r2SCAN+rVV10 run on Re (0001)/TaN-terminated TaN (10−11) (tungsten carbide structure) finished: work of separation W_sep = 4.15 J/m2, Wad (capped at 2γ_metal) = 4.15 J/m2, equilibrium wetting angle θeq = 73 degrees, interlayer distance at the interface = 2.04 Å
r2SCAN+rVV10 run on Pm-3m NdHg(100) on Cmcm CsCuO(110) (remark: this method failed a lab check: work of separation) finished: work of separation W_sep = 0.78 J/m2
r2SCAN+rVV10 run on Fm-3m Pd(111) on Ama2 Sr2SnS4(010) (remark: this method failed a lab check: work of separation) finished: work of separation W_sep = 1.39 J/m2
r2SCAN+rVV10 run on C2/c LaNbO4(22-1) on I41/a SrMoO4(112) finished: work of separation W_sep = 1.86 J/m2, shortest interatomic distance across the interface = 2.51 Å, interface dipole Δ = 0.19 eV
r2SCAN+rVV10 run on half-Heusler NbFeSb (110) on top of cubic ZnTe (110) finished: work of separation W_sep = 2.00 J/m2, shortest interatomic distance across the interface = 2.55 Å, interface dipole Δ = 0.07 eV
r2SCAN+rVV10 run on hexagonal WC (10-10) on top of cubic LaPd3 (110) finished: work of separation W_sep = 3.67 J/m2, shortest interatomic distance across the interface = 1.97 Å, work function of WC minus that of LaPd3 = 1.26 eV
r2SCAN+rVV10 run on cubic CdS (100) on top of tetragonal CdSnAs2 (100), lattice match 3 finished: ideal work of separation = 1.29 J/m2, shortest interatomic distance across the interface = 2.54 Å, interface dipole Δ = 0.22 eV
r2SCAN+rVV10 run on AlB2-type ThNi2 (10-10) on top of tetragonal YSi2 (103) finished: work of separation W_sep = 4.30 J/m2, shortest interatomic distance across the interface = 2.18 Å, work function of ThNi2 minus that of YSi2 = 0.36 eV
r2SCAN+rVV10 run on Pnma YScO3(001) on Fd-3m Co3O4(110) finished: work of separation W_sep = 2.72 J/m2, shortest interatomic distance across the interface = 1.83 Å, interface dipole Δ = -1.31 eV
r2SCAN+rVV10 run on orthorhombic NiGe (101) on top of orthorhombic GeF2 (100) (remark: this method failed a lab check: work of separation) finished: work of separation W_sep = 0.83 J/m2
r2SCAN+rVV10 run on cubic FeNi3 (100) on top of orthorhombic Ti9Se2 (010) finished: work of separation W_sep = 3.77 J/m2, shortest interatomic distance across the interface = 2.39 Å
r2SCAN+rVV10 run on C49 ZrSi2 (010) on top of γ-Sr2GeSe4 (100) (remark: this method failed a lab check: work of separation) finished: work of separation W_sep = 1.58 J/m2
r2SCAN+rVV10 run on tetragonal TiAl3 (112) on top of cubic BN (110) (remark: this method failed a lab check: work of separation) finished: work of separation W_sep = 1.93 J/m2
r2SCAN+rVV10 run on hexagonal InGaO3 (0001) on top of zircon-type ZrSiO4 (100) finished: work of separation W_sep = 1.36 J/m2, shortest interatomic distance across the interface = 1.87 Å, interface dipole Δ = -1.40 eV
r2SCAN+rVV10 run on CsCl-type TiTc (100) on top of cubic LaTe (100) finished: work of separation W_sep = 2.46 J/m2, shortest interatomic distance across the interface = 2.37 Å, work function of TiTc minus that of LaTe = 1.46 eV
r2SCAN+rVV10 run on cubic GeTe (100) on top of tetragonal Ba3TiS5 (001) finished: work of separation W_sep = 0.72 J/m2, shortest interatomic distance across the interface = 2.24 Å, interface dipole Δ = 1.62 eV